Calculated properties

Co4VTiTa6 in Amm2, orthorhombic by PET-OMat-S (machine-learned potential) → enthalpy of formation -0.21 eV atom⁻¹
CaS2 in Immm by HSE06 → lowest zone-center optical phonon frequency (negative if imaginary) 140.8 1/cm
Zr5Cd in Cmmm by r2SCAN → enthalpy of formation -0.04 eV atom⁻¹
YCaSeS in R3m, rhombohedral by r2SCAN → cell volume per atom 23.3 Å3/atom
PtSn2Mo2S10 in P-3m1, trigonal by rVV10 → calculated band gap Eg 0.00 eV
FeMg3O4 in Pm-3m, cubic by PBEsol+SOC (remark: not the ground state) → total magnetic moment per atom 0.00 μ_B/atom
VKI3 in P63/mmc, hexagonal by MACE-MPA-0 (machine-learned potential) (remark: not the ground state; without LO-TO splitting) → highest optical phonon frequency at Γ 215 1/cm
Pd5Mg in P-62m, hexagonal by HSEsol → N(E) within ~0.2 eV of EF 0.757 states/eV per atom
Mg2AsPSe6 in R3, rhombohedral by mBEEF → mh* (harmonic average over directions) 0.962 m₀
MoW3SO7 in Pm, monoclinic by r2SCAN (remark: doubtful: it includes the strain energy of another functional's geometry) → enthalpy of formation -1.88 eV atom⁻¹
ThSrF6 in R-3, rhombohedral by PBEsol → bulk modulus B 46 GPa
CsMg4PAs2 in P4/mmm, at 4.5 GPa by r2SCAN+D3(BJ) → lowest zone-center optical phonon frequency (negative if imaginary) 71.54 1/cm
Hf6N2O in P-31m, trigonal by HISS → calculated band gap Eg 0.00 eV
VMo2WC4 in Pmm2, orthorhombic by LDA+SOC → N(E) within ~0.2 eV of EF 0.450 states/eV per atom
Ga3P2Bi in P3m1, trigonal, using the Ga3P2Sb cell parameters by HSE06 → N(E) within ~0.2 eV of EF 0.031 states/eV per atom
PtTa in P4/mmm, tetragonal by HSE06 → N(E) within ~0.2 eV of EF 0.396 states/eV per atom, average Fermi velocity 7.869 10⁵ m/s, Hill-averaged shear modulus GH 134.4 GPa, VRH Young's modulus 345.8 GPa, C11 525.1 GPa, C12 100.9 GPa
Al5Cu3 in Fmm2, orthorhombic by BLYP → N(E) within ~0.2 eV of EF 0.320 states/eV per atom
Sr2FeO2F2 in I4/mmm, -1.2% uniaxial strain along [110] by optB88-vdW → total magnetic moment per atom 0.46 μ_B/atom
CsBrF2 in P63/mmc by PBE0-1/3+SOC (remark: without LO-TO splitting) → highest optical phonon frequency at Γ 511 1/cm
Mg2Ge2As3P in C2 by HSE06 → calculated band gap Eg 1.79 eV
CdMgTe2 in P4/mmm by PBEsol → N(E) within ~0.2 eV of EF 0.332 states/eV per atom, average Fermi velocity 4.139 10⁵ m/s
Mo8NbW in P-1, on the lattice of Mo8CrW by HSE06 → calculated band gap Eg 0.00 eV
Al2In2NP3 in Amm2, orthorhombic, under biaxial strain of -3% in the (001) plane by r2SCAN → strain-induced change in total energy 14.28 meV atom⁻¹, average in-plane normal stress (+ tensile, − compressive) -3.935 GPa
MgAlIn2 in I-4m2, -1.5% biaxial strain in the (001) plane by TM → cell volume per atom 20.9 Å3/atom